DFT results

When an unsupported (101) nanosheet comprising 8 cationic layers of m-HfO2 (P21/c) (with 3 H2O taken up on each face per 41 Å² cell) is calculated with one-shot HSE06 on r²SCAN+rVV10 orbitals and geometries (remark: not checked against measurements; sensitive to the arrangement of H), the ionisation energy minus that of the adsorbate-free film (taken from the bulk valence band edge, mean of both sides) is -0.24 eV.